DFT results

According to DSH, CO2 (P42/mnm) has a computed lowest direct bandgap of 12.46 eV.

At the DD-r2SCANH level, ScCuV2O7 (C2) shows a computed lowest direct bandgap of 2.353 eV.

According to WC, AlInNi2Ta2 (P-4m2, No. 115) (remark: doubtful: the gap is so narrow that the bands may be crossed or inverted) has a computed lowest direct bandgap of 0.103 eV.

According to LDA, Li8O8SiSn (Amm2, No. 38) has a computed lowest direct bandgap of 3.383 eV.